[DFT (r2SCAN)] PbZnCa [P63/mmc, #194]: reflectance at 450 nm = 48 %, reflectance at 550 nm = 64 %, reflectance at 633 nm = 65 %, reflectance at 650 nm = 64 %
[DFT (r2SCAN)] Al6NiLa2Si4 [R-3m, #166]: reflectance at 450 nm = 47 %, reflectance at 550 nm = 45 %, reflectance at 633 nm = 49 %, reflectance at 650 nm = 50 %
[DFT (r2SCAN)] SrCa2Pt7B2 [R-3m]: reflectance at 450 nm = 51 %, reflectance at 550 nm = 59 %, reflectance at 633 nm = 63 %, reflectance at 650 nm = 64 %
[DFT (r2SCAN)] GaNi2La2 [C2/c, #15]: reflectance at 450 nm = 57 %, reflectance at 550 nm = 55 %, reflectance at 633 nm = 56 %, reflectance at 650 nm = 56 %
[DFT (r2SCAN)] LaScAl [P4/nmm]: reflectance at 450 nm = 53 %, reflectance at 550 nm = 57 %, reflectance at 633 nm = 58 %, reflectance at 650 nm = 58 %
[DFT (r2SCAN)] PdAuZn4 [C2/m]: reflectance at 450 nm = 56 %, reflectance at 550 nm = 66 %, reflectance at 633 nm = 74 %, reflectance at 650 nm = 74 %
[DFT (r2SCAN)] FeMnCr [I4mm, #107]: reflectance at 450 nm = 53 %, reflectance at 550 nm = 53 %, reflectance at 633 nm = 54 %, reflectance at 650 nm = 54 %
[r²SCAN+rVV10] Rb3Ag2CaCl9 [P-3m1]: reflectance at 450 nm = 1 %, reflectance at 550 nm = 10 %, reflectance at 633 nm = 8 %, reflectance at 650 nm = 11 %
[DFT (r2SCAN)] Ag3F [P21/m, #11]: reflectance at 450 nm = 27 %, reflectance at 550 nm = 57 %, reflectance at 633 nm = 64 %, reflectance at 650 nm = 65 %
[DFT (r2SCAN)] AgPd3B [Amm2, #38]: reflectance at 450 nm = 48 %, reflectance at 550 nm = 53 %, reflectance at 633 nm = 57 %, reflectance at 650 nm = 58 %
[DFT (r2SCAN)] Pt3Li2Sb2 [R3m, #160]: reflectance at 450 nm = 40 %, reflectance at 550 nm = 50 %, reflectance at 633 nm = 65 %, reflectance at 650 nm = 65 %
[r²SCAN+rVV10] YBiTe [P4/nmm]: reflectance at 450 nm = 41 %, reflectance at 550 nm = 34 %, reflectance at 633 nm = 33 %, reflectance at 650 nm = 36 %
[DFT (r2SCAN)] SnPd2Y2 [Immm, #71]: reflectance at 450 nm = 38 %, reflectance at 550 nm = 50 %, reflectance at 633 nm = 57 %, reflectance at 650 nm = 59 %
[DFT (r2SCAN)] Pt2Mg2Sr [I4/mmm, #139]: reflectance at 450 nm = 50 %, reflectance at 550 nm = 52 %, reflectance at 633 nm = 46 %, reflectance at 650 nm = 45 %
[DFT (r2SCAN)] Tl5Na3 [I4/mmm, #139]: reflectance at 450 nm = 76 %, reflectance at 550 nm = 87 %, reflectance at 633 nm = 87 %, reflectance at 650 nm = 87 %
[DFT (r2SCAN)] AgZr5Ge3 [P63/mcm, #193]: reflectance at 450 nm = 44 %, reflectance at 550 nm = 52 %, reflectance at 633 nm = 52 %, reflectance at 650 nm = 52 %
[DFT (r2SCAN)] Ag2Cu3Sr [P6/mmm, #191]: reflectance at 450 nm = 55 %, reflectance at 550 nm = 58 %, reflectance at 633 nm = 74 %, reflectance at 650 nm = 76 %
[DFT (r2SCAN)] MgY4S5 [I4/m, #87]: reflectance at 450 nm = 28 %, reflectance at 550 nm = 61 %, reflectance at 633 nm = 70 %, reflectance at 650 nm = 72 %
[DFT (r2SCAN)] AuPt4Sc5 [P4/mmm, #123]: reflectance at 450 nm = 16 %, reflectance at 550 nm = 46 %, reflectance at 633 nm = 63 %, reflectance at 650 nm = 65 %
[DFT (r2SCAN)] AlAuZr4N2 [P-6m2, #187]: reflectance at 450 nm = 51 %, reflectance at 550 nm = 53 %, reflectance at 633 nm = 52 %, reflectance at 650 nm = 52 %
[DFT (r2SCAN)] La4Ni2In5 [P2/m]: reflectance at 450 nm = 51 %, reflectance at 550 nm = 55 %, reflectance at 633 nm = 58 %, reflectance at 650 nm = 59 %
[r²SCAN+rVV10] NiTeS [P3m1]: reflectance at 450 nm = 60 %, reflectance at 550 nm = 68 %, reflectance at 633 nm = 67 %, reflectance at 650 nm = 66 %
[DFT (r2SCAN)] Mo3Ba2As3 [P-6m2, #187]: reflectance at 450 nm = 46 %, reflectance at 550 nm = 45 %, reflectance at 633 nm = 43 %, reflectance at 650 nm = 43 %
[DFT (r2SCAN)] InIrMg [Pmmm, #47]: reflectance at 450 nm = 28 %, reflectance at 550 nm = 36 %, reflectance at 633 nm = 41 %, reflectance at 650 nm = 42 %
[DFT (r2SCAN)] Al2ZnAu2Ca [P-3m1, #164]: reflectance at 450 nm = 60 %, reflectance at 550 nm = 65 %, reflectance at 633 nm = 62 %, reflectance at 650 nm = 61 %
[DFT (r2SCAN)] Eu2Ta2O7 [Cmcm]: reflectance at 450 nm = 12 %, reflectance at 550 nm = 12 %, reflectance at 633 nm = 12 %, reflectance at 650 nm = 12 %
[DFT (r2SCAN)] ZnNiHf [P-62m, #189]: reflectance at 450 nm = 58 %, reflectance at 550 nm = 57 %, reflectance at 633 nm = 53 %, reflectance at 650 nm = 51 %
[DFT (r2SCAN)] Ca2VIr3 [P63/mmc]: reflectance at 450 nm = 55 %, reflectance at 550 nm = 58 %, reflectance at 633 nm = 62 %, reflectance at 650 nm = 63 %
[DFT (r2SCAN)] ZnPdY [Pnma, #62]: reflectance at 450 nm = 49 %, reflectance at 550 nm = 55 %, reflectance at 633 nm = 60 %, reflectance at 650 nm = 62 %
[DFT (r2SCAN)] RuNi2V [I-4m2, #119]: reflectance at 450 nm = 69 %, reflectance at 550 nm = 67 %, reflectance at 633 nm = 64 %, reflectance at 650 nm = 64 %
[DFT (r2SCAN)] Bi2CuPd8 [C2/m, #12]: reflectance at 450 nm = 52 %, reflectance at 550 nm = 58 %, reflectance at 633 nm = 61 %, reflectance at 650 nm = 61 %
[DFT (r2SCAN)] Ag4MgCa [P6/mmm, #191]: reflectance at 450 nm = 85 %, reflectance at 550 nm = 87 %, reflectance at 633 nm = 88 %, reflectance at 650 nm = 87 %